Simulation summary

## Si (space group Fd-3m, cubic), periodically ordered alloy containing 1 O_Si per 16 Si lattice sites, neutral Si15O cell of symmetry Imm2, in shear on (111) along [11-2], other stresses relaxed
DFT-r2SCAN results
remark: the cell distorts with no load, and only one orientation of that was followed
ε⊥ (normal to the slip plane) at shear strain γ = 1.4%: 0.0 %
ε⊥ (normal to the slip plane) at shear strain γ = 3.5%: 0.0 %
ε⊥ (normal to the slip plane) at shear strain γ = 7%: 0.1 %
ε⊥ (normal to the slip plane) at shear strain γ = 10.5%: 0.1 %
ε⊥ (normal to the slip plane) at shear strain γ = 14%: 0.1 %
ε⊥ (normal to the slip plane) at shear strain γ = 17.5%: 0.0 %